At the r²SCAN level, diffusion of the interstitial O along the coincidence interface of Si-terminated CoSi2(111) with bcc Ta(110) (matched at 5:8 surface cells, rotated by 24.7°, Ta strained by 0.5% and -1.5%) (remark: this method missed its lab check; an idealized interface) shows a segregation energy relative to the same defect in bulk CoSi₂ (negative = favourable) of -2.86 eV.